Task: estimate the PBEsol + dilute-defect thermodynamics with r2SCAN vibrations result for antisite–interstitial pair (W_Si + Si_i) in tetragonal WSi₂ (I4/mmm) (most stable configuration found) (remark: not checked against measurements; may not be converged with the cell's size).
Answer: log₁₀ of the thermal-equilibrium defect concentration per lattice site at 400 °C at exact stoichiometry -64.7, log10 c_eq (per lattice site) at 400 °C, Si-rich by 0.2 at.% -76.8 and log10 c_eq (per lattice site) at 400 °C, W-rich by 0.2 at.% -45.0